Simulation summary

Compound, Space group, Theory, Magnetic moment [μB/atom]
monoclinic MoMn2P12, C2/c, r2SCAN meta-GGA, 0.00
trigonal NaBi2H2I, P-3m1, r2SCAN meta-GGA, 0.00